| formula | space group | theory | C_abs/V of a small sphere in water (400–700 nm) [μm²/μm³] | C_abs/V of a small sphere in water (700–1350 nm) [μm²/μm³] |
|---|---|---|---|---|
| SiBiP | P3m1 | r2SCAN+rVV10 | 12 | 11 |